Simulation summary

When Ba2BiCu2S5 in C2/m is calculated with r²SCAN, the states at Fermi level with spin-orbit coupling is 0.45 per eV per atom. When LaMg2Au2Zn2 in R-3m is calculated with r²SCAN, the states at Fermi level with spin-orbit coupling is 0.65 per eV per atom. When Ca2PtIn in Amm2 is calculated with r²SCAN, the states at Fermi level with spin-orbit coupling is 0.53 per eV per atom. When TiMoSb4 in Cm is calculated with r²SCAN, the states at Fermi level with spin-orbit coupling is 0.13 per eV per atom. We ran r²SCAN on SrPdAuZn in R3m and found that its states at Fermi level with spin-orbit coupling is 0.32 per eV per atom. When La3NiPt2Zn3 in P-62m is calculated with r²SCAN, the states at Fermi level with spin-orbit coupling is 0.69 per eV per atom and the cohesive energy with spin-orbit coupling is 4.18 eV/atom. When YMg4Au in P-62m is calculated with r²SCAN, the states at Fermi level with spin-orbit coupling is 0.60 per eV per atom. We ran r²SCAN on BaIr2Al3 in Cmcm and found that its states at Fermi level with spin-orbit coupling is 0.47 per eV per atom. We ran r²SCAN+rVV10 on Cs4AgSb2Cl12 in R-3m and found that its states at Fermi level with spin-orbit coupling is 0.24 per eV per atom. We ran r²SCAN on MnIr3 in Cmmm and found that its states at Fermi level with spin-orbit coupling is 0.87 per eV per atom and its cohesive energy with spin-orbit coupling is 5.85 eV/atom. When InSbTe2 in P4/mmm is calculated with r²SCAN+rVV10, the states at Fermi level with spin-orbit coupling is 0.31 per eV per atom. We ran r²SCAN on CeIr3 in P6_3/mmc and found that its states at Fermi level with spin-orbit coupling is 0.85 per eV per atom.